Calculated properties

orthorhombic Cu3AsP2Cl2 (Fmm2) by PBE+D3 → DOS within ~0.2 eV of EF 0.472 states/eV per atom
cubic LaRh3B (Pm-3m) by DFT-PBE → DOS within ~0.2 eV of EF 0.738 states/eV per atom, direction-averaged Drude plasma frequency 3.981 eV, ρ × λ (directional average) 11.98 10⁻¹⁶ Ω m²
orthorhombic ZrCr3N4 (Cmmm), pressurized to 6 GPa by DFT-PBE → DOS within ~0.2 eV of EF 0.448 states/eV per atom, spin polarization near the Fermi level 36.99 %, largest on-site spin moment 2.625 μB
monoclinic Ti5C2N3 (C2/m) by DFT-PBE → DOS within ~0.2 eV of EF 0.351 states/eV per atom